Simulation summary

[transition-state theory on r2SCAN+rVV10] bare m-HfO2(001) surface, etch step CF3I(g) → CF3 (on 1 O) + I (on 2 Hf) (CF3I breaking its C-I bond), 1.06 nm² cell (remark: not checked against measurements; the surface is metastable, as it has a lower form): lg(r/s⁻¹) per free surface site at 250 °C, starting from the gas at a pressure of 1 Torr = -7.5, lg(r/s⁻¹) per free surface site at 600 °C, starting from the gas at a pressure of 1 Torr = -3.9, log10 of the kinetic constant in s⁻¹ for the adsorbed molecule passing over the barrier at 25 °C = -14.6, log10 of the kinetic constant in s⁻¹ for the adsorbed molecule passing over the barrier at 250 °C = -3.0, log10 of the kinetic constant in s⁻¹ for the adsorbed molecule passing over the barrier at 600 °C = 3.1
[ωB97M-V//PBE0-D3(BJ)] gas-phase reaction MoCp(allyl)(CO)2 → Mo(allyl)(CO)2 + Cp (remark: not checked against measurements; a ground state's spin is unsure): bond dissociation enthalpy, ΔH_298 = 478.9 kJ/mol, Gibbs energy change on reaction at 298 K and 1 bar = 411 kJ/mol, Gibbs energy change on reaction at 500 K and 1 bar = 365 kJ/mol, Gibbs energy change on reaction at 700 K and 1 bar = 319 kJ/mol
[PBEsol on r2SCAN+rVV10 geometries] periodic (100) heterostructure of rutile-structured TiO2 and ZrO2, 1 and 1 cation planes in turn, stress-free, space group Cmc21, the ideal rutile cell's axes (remark: this method missed its lab check): electronic contribution to the permittivity along a = 5.78, clamped-ion permittivity along the b axis = 5.78, optical permittivity ε∞ along c = 6.11
[rev-vdW-DF2] Ir(C2H4)2(acac)* → Ir(C2H4)2* + acac* on Ir(111), acac: acetylacetonate (remark: this method missed its lab check; it probably has a faster way to split; DFT didn't follow the whole path): activation energy from the adsorbed reactant = 0.44 eV, energy of the activated complex relative to the reactant in the gas phase = -2.04 eV
[harmonic transition-state theory on rev-vdW-DF2] the reaction CHCHCHCHCH* + O* → CHCHCHCHC* + OH* on Ru(0001) (remark: this method missed its lab check on barriers): log10 of the forward rate constant in s⁻¹ at 200 °C, per site at unit coverages = -0.4, log10 of the forward rate constant in s⁻¹ at 300 °C, per site at unit coverages = 2.0, log10 of the forward rate constant in s⁻¹ at 400 °C, per site at unit coverages = 3.7, log₁₀(k_−1/s⁻¹), reverse step, per site with θ = 1 for each reacting adsorbate, T = 300 °C = 3.9
[DFT (PBEsol)] Mg/W co-substituted wurtzite AlN with cation-site fractions of 6.25% Mg and 2.08% W, stress-free, one quasi-random Al44Mg3WN48 cell (remark: the same calculation in r2SCAN+rVV10 missed its lab check): thickness coupling coefficient kt² = 9.6 %
[transition-state theory on rev-vdW-DF2//r2SCAN+rVV10 (no better than guessing on published processes)] pristine p(2×2) Si(100) with tilted dimers versus an amorphous HfO2 surface with a coverage of 6.7 OH per nm², initial uptake of SiH4 with no inhibitor, precursor at 10 Pa (remark: this method missed its lab check on sticking probabilities; first steps on ideal surfaces, not a film's selectivity; one patch of a glass that a learned potential made; this approach missed its lab check on selectivity): common logarithm of the uptake rate on bare Si normalized to that on HfO2 at 400 °C = 4.3, common logarithm of the uptake rate on bare Si normalized to that on HfO2 at 500 °C = 3.5
[ωB97M-V/SMD//B3LYP-D4] reaction in which peroxyacetic acid oxidizes the Ge–Si bond of Ge(OSiH3)3-SiH3, a molecular model of SiGe underneath its native oxide, in water, 3 further explicit waters, etchant at 1 mol/L, multistep oxidation (remark: this method missed its lab check; ωB97M-V's barriers for Ge and SiGe are far above those from measured etch rates): ΔG‡ at 25 °C (maximum rise in G from the reactants or any prior minimum) = 56.2 kJ/mol, base-10 logarithm of the per-bond Eyring rate in s⁻¹ at 25 °C and an etchant concentration of 1 mol L⁻¹ = 2.9, dilute-limit log k at 25 °C (k = second-order Eyring rate constant per bond in M⁻¹ s⁻¹) = 4.4
[HSE06 on r2SCAN geometries] glassy InGaZnO4, In atom (bonded to 5 O; to 6 O without the defect; 3.03 Å from the defect) at an O vacancy holding one H (charge -1; as H on metal; the missing O was bonded to 3 In and 1 Zn; nearest metals Zn at 1.5 Å, Zn at 1.7 Å, Zn at 1.8 Å, Zn at 2.4 Å and Zn at 3.2 Å) (remark: such values missed their lab check, which had only other elements; a learned potential made the glass; metals trap two of the electrons, and in HSE06 such forms are almost never as stable as charge +1; includes a lasting rearrangement of the glass): ¹¹⁵In nuclear quadrupole coupling constant (C_Q) = -267 MHz
[DFT (r2SCAN)] F on O's site in amorphous Ga-Zn oxide (Ga:Zn = 1:2), charge -1, as a fluoride ion, with two electrons trapped near it, with F bonded to Ga at 1.92 Å, Zn at 2.16 Å (remark: a learned potential made the glass; the ion has left its site, so it's more like an interstitial near a neutral vacancy): highest harmonic vibrational frequency of the defect atoms (host fixed) = 399 1/cm, Bader charge on that F atom = -0.79 e
[ωB97M-V/SMD//B3LYP-D4 with 12 explicit outer waters and a learned potential's vibrations] the aqueous conversion of [Hg(NO3)(H2O)5]⁺ (octahedral, singlet, ligand bound by 1 O) to [Hg(NO3)(H2O)4]⁺ (trigonal bipyramidal, singlet, ligand bound by 1 O), balanced by liquid water; ligand, in any protonation state: nitrate (remark: not checked against measurements; unsure by about 10 kJ/mol): standard Gibbs energy change at 25 °C = 10.0 kJ/mol
[r2SCAN+rVV10 with HSE06 band edges] zincblende indium arsenide (space group F-43m), Na atom occupying an In lattice site (Na_In), in the growth that favours it most, with chemical potentials relative to the elements of -0.94 eV for Na and -0.65 eV for In (remark: not checked against measurements): charge-state 0 formation energy (EF at the VB maximum) = 2.44 eV, charge-state -1 formation energy (EF at the VB maximum) = 2.57 eV, midgap formation energy = 2.36 eV
[ωB97X-D3(BJ)] gaseous FeCl, name: iron monochloride (remark: a ground state's spin is unsure): zero-point energy correction = 0.025 eV, vibrational frequency (harmonic) = 402 1/cm
[DFT (r2SCAN)] nickel monosilicide (space group Pnma), F at an interstitial site (F_i), another low site, F takes a site of Si and pushes that atom out, F next to 1 Si and 2 Ni, host Si displaced off the lattice sites, 0.64 Å from the nearest ideal Si site (remark: not checked against measurements): relative energy (above r2SCAN's most stable site, which has F next to 1 Si and 2 Ni, host Si displaced off the lattice sites; without zero-point energy) = 0.15 eV
[HSE06 (relaxed in HSE06)] N_O in amorphous In-Zn oxide (In:Zn = 1:2), at an O site originally bonded to Zn at 2.00 Å, In at 2.08 Å, Zn at 2.09 Å, In at 2.09 Å, Fermi level at the conduction band minimum, against ½N2 and ½O2 (remark: a learned potential made the glass; not checked against measurements, and a related check on crystals missed; one site in one model; may include the glass's own relaxation; includes a lasting rearrangement of the glass): formation energy at charge 0 = 4.65 eV
[r2SCAN+rVV10//rev-vdW-DF2] SiCl2OC(CH3)(CHC(CH3)(O))_ad → acac_ad + SiCl2_ad on RhSi(011) (MnP prototype, Si termination, b < a < c), acac: acetylacetonate (remark: not checked against measurements): energy of reaction with all species adsorbed separately = 0.38 eV